Crystal & Functional & Remark & per-atom formation energy [eV/atom] \\
\hline
amorphous Si17Ga13Se70 & r²SCAN+D3 & a learned potential made the glass & -0.364 \\
amorphous silicon lanthanum scandium oxynitride (Si$_{0.39}$La$_{0.36}$Sc$_{0.25}$O$_{1.032}$N$_{0.442}$) & r2SCAN meta-GGA & a learned potential made the glass & -2.805 \\
amorphous Al$_{0.56}$Si$_{0.31}$Mg$_{0.13}$O$_{x}$ & r2SCAN meta-GGA & a learned potential made the glass & -3.020 \\
amorphous S$_{0.48}$Sb$_{0.25}$Ge$_{0.17}$Si$_{0.1}$ & r²SCAN+D3 & a learned potential made the glass & -0.267 \\
amorphous aluminum silicon oxynitride (Al$_{0.65}$Si$_{0.35}$O$_{0.945}$N$_{0.487}$) & r2SCAN meta-GGA & a learned potential made the glass & -2.351 \\
amorphous Te$_{0.419}$S$_{0.291}$Ge$_{0.2}$Sb$_{0.09}$ & r²SCAN+D3 & a learned potential made the glass & -0.090 \\
amorphous Ge26As16Ga12Se34Te12 & r²SCAN+D3 & a learned potential made the glass & -0.154 \\
non-crystalline Si–Ti–O–N (30.8 at.% Si, 3 at.% Ti, 62.8 at.% O and 3.3 at.% N) & r2SCAN meta-GGA & a learned potential made the glass & -2.813 \\
amorphous Si$_{0.66}$Y$_{0.23}$La$_{0.11}$O$_{x}$ & r2SCAN meta-GGA & a learned potential made the glass & -3.205 \\
amorphous Al$_{0.66}$Y$_{0.21}$Ta$_{0.13}$O$_{x}$ & r2SCAN meta-GGA & a learned potential made the glass & -3.249 \\
amorphous Te$_{0.713}$Ge$_{0.13}$Se$_{0.107}$Sb$_{0.05}$ & r²SCAN+D3 & a learned potential made the glass & 0.036 \\
amorphous silicon aluminum titanium oxynitride (Si$_{0.53}$Al$_{0.38}$Ti$_{0.09}$O$_{1.061}$N$_{0.499}$) & r2SCAN meta-GGA & a learned potential made the glass & -2.331 \\